PBEsol with spin–orbit coupling run on tetragonal TiGeSb (space group P4/nmm) finished: plasma energy (a) = 4.5 eV, plasma energy (c) = 2.3 eV
r2SCAN+U run on SrMnTeO6 (space group P312), at 300 K finished: frequency below which heat is carried (50%) = 78 cm-1, frequency below which heat is carried (90%) = 210 cm-1
r2SCAN run on perovskite NaOsO3 finished: mean on site force constant (Na) = 61 N/m, mean on site force constant (Os) = 549 N/m, mean on site force constant (O) = 220 N/m
r2SCAN with spin–orbit coupling run on trigonal SrIr2P2 (space group P3221), hole-type charge carriers (remark: The undoped crystal's own electrons and holes change the coefficient by 10 μV/K or more up to 10¹⁸ per cm³ at 300 K, up to 10²⁰ at 600 K and up to 10²⁰ at 900 K, and the second set's often at heavier doping and lower temperature too. Those values, of which some even have their sign reversed, hang on the gap, and on giving electrons and holes the same relaxation time. r2SCAN usually makes a gap too narrow. HSE06 gives these bands a gap of 0.51 eV) finished: Seebeck coefficient at 600 K (doping 1e+18 per cm³) = -45 μV/K, Seebeck coefficient at 600 K (doping 1e+19 per cm³) = 35 μV/K, Seebeck coefficient at 600 K (doping 1e+20 per cm³) = 257 μV/K, Seebeck coefficient at 600 K (doping 1e+21 per cm³) = 118 μV/K
r2SCAN run on Pd2In (space group Pnma) finished: percent change of axes for 1 percent of volume (a) = 0.38, percent change of axes for 1 percent of volume (b) = 0.32, percent change of axes for 1 percent of volume (c) = 0.30
r2SCAN run on orthorhombic KCuHfS3 (space group Cmcm) finished: energy of formation = -1.48 eV per atom
r2SCAN+U+rVV10 and HSE06 run on C4H6Mn2O6 (space group P21/c) finished: strongest infrared line = 1561 cm-1, strongest infrared line's intensity = 1910 km/mol, total infrared intensity = 6384 km/mol, highest polar longitudinal frequency = 3795 cm-1
r2SCAN+U run on monoclinic Ca3LaTi4O12 (space group Pm) finished: nearest neighbours (Ti–O) = 1.94 Å, nearest neighbours (Ca–O) = 2.35 Å, nearest neighbours (La–O) = 2.42 Å
HSE06 with spin–orbit coupling run on trigonal ZnGeSe2 (space group P3m1), hole-type charge carriers finished: Seebeck coefficient at 900 K (doping 1e+18 per cm³) = 675 μV/K, Seebeck coefficient at 900 K (doping 1e+19 per cm³) = 477 μV/K, Seebeck coefficient at 900 K (doping 1e+20 per cm³) = 283 μV/K, Seebeck coefficient at 900 K (doping 1e+21 per cm³) = 115 μV/K
r2SCAN+rVV10 run on tetragonal CuCd2GaSe4 (space group I-42m), calculated at 300 K finished: frequency below which heat is carried in 100 nm grains (50%) = 36 cm-1, frequency below which heat is carried in 100 nm grains (90%) = 97 cm-1
r2SCAN with spin–orbit coupling run on trigonal MoSeS (space group P-3m1), conduction-band electrons (remark: The undoped crystal's own electrons and holes change the coefficient by 10 μV/K or more up to 10¹⁹ per cm³ at 900 K, and the second set's often at heavier doping and lower temperature too. Those values hang on the gap, and on giving electrons and holes the same relaxation time. r2SCAN usually makes a gap too narrow. HSE06 gives these bands a gap of 1.26 eV) finished: highest power factor over relaxation time (300 K) = 25 ×10¹⁰ W/(m K² s), highest power factor over relaxation time (600 K) = 62 ×10¹⁰ W/(m K² s), highest power factor over relaxation time (900 K) = 86 ×10¹⁰ W/(m K² s)
HSE06 with spin–orbit coupling run on monoclinic As2Te5 (space group C2/m), hole-type charge carriers finished: Seebeck coefficient at 900 K (doping 1e+18 per cm³) = -14 μV/K, Seebeck coefficient at 900 K (doping 1e+19 per cm³) = -6 μV/K, Seebeck coefficient at 900 K (doping 1e+20 per cm³) = 62 μV/K, Seebeck coefficient at 900 K (doping 1e+21 per cm³) = 77 μV/K
r2SCAN+U run on monoclinic BaMn3(P2O7)2 (space group P21/c) (remark: without LO-TO splitting) finished: top optical phonon = 1210 cm⁻¹
r2SCAN run on monoclinic ZrPN3 (space group C2/c) finished: nearest neighbours (P–N) = 1.59 Å, nearest neighbours (Zr–N) = 2.06 Å
r2SCAN+rVV10 and r2SCAN run on monoclinic Sn2SeS3 (space group Pm) finished: hole Frohlich coupling = 1.28, hole polaron binding = 44 meV, hole polaron mass = 1.0 m_e, mean longitudinal polar phonon = 34 meV
r2SCAN run on SrSi(AsO4)2 (space group C2/m) finished: energy above hull = 71 meV/atom, cohesive energy = 5.05 eV/atom, density = 4.34 g/cm³